Calculated properties

- Pd5Sn7 [I4mm]: r2SCAN meta-GGA CIELAB lightness L* 84, CIELAB a* 0.00, CIELAB b* (+ yellow, − blue) 3, chroma C* 3
- Ga3InSr2Zn4 [P-4m2]: r2SCAN meta-GGA (remark: metallic, and in good metals electrons carry most of the heat) bulk/shear modulus ratio 1.57, speed of sound (longitudinal) 4.19 km/s, shear sound velocity 2.46 km/s, vm 2.73 km/s, characteristic Debye temperature Θ 295 K, minimum phonon thermal conductivity 0.67 W m⁻¹ K⁻¹
- C6H12N2O5 [C2/c]: r2SCAN+rVV10 shifted to the HSE06 gap n at 589 nm along the indicatrix axis 23° from the crystallographic c axis 1.56, index of refraction along b at a wavelength of 589 nm 1.57, refractive index at 589 nm in a direction 33° from the a axis 1.64
- AlAu2Pd5 [I4/mmm]: r2SCAN meta-GGA N(EF) including spin-orbit coupling 0.71 per eV per atom
- Ca2CuSb2 [Cmc2_1]: r2SCAN+rVV10 N(EF) including spin-orbit coupling 0.49 per eV per atom
- C12H16Cl2N4Ni [P2_1/c]: r2SCAN+rVV10 2p-projected electron count per C site in the occupied bands 2.8, occupied C 2p band center relative to the valence band maximum -5.65 eV, 3p-projected electron count per Cl site in the occupied bands 5.7, occupied Cl 3p band center relative to the valence band maximum -2.11 eV
- Co4Ni4Rh [I4/mmm]: r2SCAN meta-GGA magnitude of e²qQ/h at the Ni site 4.04 MHz, highest NQR transition frequency for Ni 2.08 MHz, electric field gradient Vzz at Rh 1.38 ×10²¹ V/m², (Vxx − Vyy)/Vzz at the Rh site 0.00
- Cl8CsFe2Tl [C2/m]: r2SCAN+U+rVV10 mean net atomic charge of Cs from Bader analysis 0.90 e, mean net atomic charge of Tl from Bader analysis 0.81 e, mean net atomic charge of Fe from Bader analysis 1.61 e, mean net atomic charge of Cl from Bader analysis -0.62 e
- Pd2CuGa [Fm-3m]: r2SCAN meta-GGA shortest Pd–Cu distance 2.61 Å, shortest Pd–Ga distance 2.61 Å
- AsGaPd2Sr [P4/nmm]: r2SCAN meta-GGA mean net atomic charge of Sr from Bader analysis 1.41 e, mean net atomic charge of Pd from Bader analysis -0.61 e, mean net atomic charge of Ga from Bader analysis 0.25 e, mean net atomic charge of As from Bader analysis -0.45 e
- ErGaPt [Pnma]: r2SCAN meta-GGA reflectivity at 450 nm 40 %, reflectivity at 550 nm 46 %, reflectivity at 633 nm 50 %, reflectivity at 650 nm 50 %
- F4LiTl [I4_1/a]: r2SCAN meta-GGA bulk/shear modulus ratio 3.53, speed of sound (longitudinal) 4.21 km/s, shear sound velocity 1.91 km/s, vm 2.15 km/s, characteristic Debye temperature Θ 282 K, minimum phonon thermal conductivity 0.86 W m⁻¹ K⁻¹